Cohesive energy, by material and method

### alpha-ThC2 (C2/c)
| source | value | notes |
|---|---|---|
| lab | 7.35 eV per atom | monoclinic, atomization energy from thermochemical data at 298 K |
| r²SCAN | 7.45 eV/atom | calculated |
| r²SCAN+rVV10 | 7.66 eV/atom | calculated |

### orthorhombic BaBr2 (Pnma)
| source | value | notes |
|---|---|---|
| lab | 4.04 eV per atom | heats of formation |
| diffusion Monte Carlo, on the r²SCAN+rVV10 structure | 4.22 eV/atom | calculated |
| diffusion Monte Carlo on cohesion (with LDA's fixed nodes) | 4.24 eV/atom | calculated |
| GGA-PBE | 3.79 eV/atom | calculated |
| the RPA on formation and cohesion (on r²SCAN's orbitals) | 3.95 eV/atom | calculated |
| r²SCAN | 4.11 eV/atom | calculated |

### rock-salt KBr (Fm-3m)
| source | value | notes |
|---|---|---|
| lab | 3.05 eV per atom | - |
| lab | 2.94 eV per atom | NaCl structure |
| lab | 3.12 eV per atom | NaCl structure |
| AFQMC | 3.145 eV/atom | calculated |
| GGA-PBE | 2.89 eV/atom | calculated |
| diffusion Monte Carlo on cohesion (with LDA's fixed nodes) | 3.19 eV/atom | calculated |
| r²SCAN | 3.08 eV/atom | calculated |
| r²SCAN+rVV10 | 3.18 eV/atom | calculated |

### fluorite-type SrF2
| source | value | notes |
|---|---|---|
| lab | 5.28 eV per atom | heats of formation |
| lab | 367.1 kcal/mol, or 5.306 eV per atom | - |
| lab | 5.3 eV per atom | - |
| AFQMC | 5.374 eV/atom | calculated |
| AFQMC on cohesion (with the RPA's size correction) | 5.37 eV/atom | calculated |
| GGA-PBE | 5.24 eV/atom | calculated |
| r²SCAN | 5.42 eV/atom | calculated |
| RPA, on the r²SCAN structure | 5.19 eV/atom | calculated |